Calculations on the sulfur-sulfur pair (S$_\text{O}$–S$_\text{O}$) in low quartz (O$_{2}$Si) (charge state +2) with r²SCAN yield a 2-atom average of the Si net atomic charge (Bader) at 2.5 Å from the defect center of 3.14 e, a 4-atom average of the O net atomic charge (Bader) at 2.9 Å from the defect center of -1.60 e, a 2-atom average of the Si net atomic charge (Bader) at 3.1 Å from the defect center of 3.12 e, a 2-atom average of the O net atomic charge (Bader) at 3.4 Å from the defect center of -1.60 e and a 4-atom average of the O net atomic charge (Bader) at 3.8 Å from the defect center of -1.59 e.